First-principles data

| Formula | Symmetry | Theory | Remark | Energy relative to the most stable decomposition products [meV per atom] |
|---|---|---|---|---|
| Bi3Al5O12 | Ia-3d | DFT-HSE06 | with spin-orbit coupling | 84 |
| PtSe | P4₂/mmc, tetragonal | r2SCAN+rVV10 | with spin-orbit coupling | 64 |
| Re₂FeSi | Imm2, orthorhombic | DFT-r2SCAN | with spin-orbit coupling | 107 |
| In2BiP | I-42d | r2SCAN+rVV10 | with spin-orbit coupling | 45 |